Computed values

Task: estimate the r2SCAN+D3(BJ) result for monoclinic ordered In$_{0.75}$Ga$_{0.25}$Te$_{0.25}$Se$_{0.25}$S$_{0.5}$ [Pm, No. 6].
Answer: reciprocal of the direction-averaged inverse hole effective mass 0.897 m₀

Q: What does LDA give for rhombohedral ordered Mg$_{0.8}$Zn$_{0.2}$Te [R3m, No. 160]?
A: The reciprocal of the direction-averaged inverse hole effective mass is 0.326 m₀.